Calculated properties

Mg8GeSb (space group Pmmm), (001) facet / r²SCAN+rVV10 / work function φ 4.5 eV
Cu3Al (space group Pmmn), (021) surface / r2SCAN / work function φ 4.7 eV
Mg5ZnGa2 (space group I4/mcm), (411) surface / r2SCAN / work function φ 3.7 eV
NaSc3S4 (space group R-3m), (0001) facet / r²SCAN+rVV10 / work function φ 1.9 eV
Hf3CN (space group Fddd), (012) facet / r2SCAN / work function φ 3.3 eV
Tc5BeSi2 (space group I4/mcm), (101) facet / r2SCAN / work function φ 4.8 eV
MoSi2 (molybdenum disilicide) (space group Fddd), (001) facet / r2SCAN / work function φ 4.2 eV; vs observed: MoSi2 (I4/mmm): work function = 4.5 eV (approximate mid-value of reported values)
body-centered cubic mercury, (211) facet / r2SCAN / work function φ 4.3 eV; vs observed: Hg (solid): work function = 4.49 eV (bulk, stated for liquid or solid)
HfTi2Nb4Mo (space group R-3m), (11-20) surface / r2SCAN / work function φ 4.5 eV
LaZn10Al (space group I4_1/amd), (210) facet / r2SCAN / work function φ 4.1 eV
TaWSi4 (space group P4/mmm), (110) facet / r2SCAN / work function φ 4.2 eV
NiCu3 (space group Pm-3m), (221) facet, no spin / r2SCAN / work function φ 4.6 eV
NiBeSi (space group Pnma), (001) facet, no spin / PBEsol / work function φ 5.1 eV
Nb6InSb (space group Pm-3), (210) facet / PBEsol / work function φ 4.1 eV
TiTa2Re2 (space group I4/mmm), (103) facet / PBEsol / work function φ 4.4 eV
Sr6CaBi2F10 (space group I4/mmm), (105) surface / r2SCAN / work function φ 2.5 eV